Computed values

Q: What does r2SCAN+rVV10 give for Tl<sub>4</sub>Tb<sub>3</sub>YS<sub>8</sub> (space group R-3m, #166)?
A: The closest Tb–S contact distance is 2.75 Å, the closest Y–S contact distance is 2.75 Å and the closest Tl–S contact distance is 3.21 Å.

Q: What does r²SCAN give for La<sub>2</sub>Rh<sub>2</sub>Zn (space group C2/c, #15)?
A: The EFG V<sub>zz</sub> (Zn) is -7.14 ×10²¹ V/m², the EFG asymmetry (Zn) is 0.34, the Zn quadrupolar coupling magnitude is 21.1 MHz and the highest NQR transition frequency for Zn is 6.18 MHz.